Computed values

When tetragonal tantalum tetratelluride (TaTe4) (#124) is calculated with r2SCAN (remark: without LO-TO splitting), the highest zone-center phonon is 177 cm-1.

When tetragonal V-Re compound VRe2 (#139) is calculated with BEEF-vdW (remark: without LO-TO splitting), the highest zone-center phonon is 280 cm-1.

We ran r²SCAN+D3(BJ)-ATM on tetragonal CdSnZn2Te4 (cadmium tin zinc telluride) (#82) (remark: without LO-TO splitting) and found that its highest zone-center phonon is 177 cm-1.

We ran r2SCAN on monoclinic SnGe (tin germanide) (#12) (at 8 GPa) (remark: without LO-TO splitting) and found that its highest zone-center phonon is 309 cm-1.